Calculated properties

formula  symmetry  system  functional  largest magnetic moment on any atom calculated with PBEsol+U+V [μB]
CuFeO3  R-3  element: Cu  PBEsol+U+V (U and V by linear response)  3.78